DFT results

When GeSiO$_{4}$ [Cmmm] (-2% [001] uniaxial strain) is calculated with PBEsol (remark: without LO-TO splitting), the highest optical phonon frequency at Γ is 885 cm⁻¹.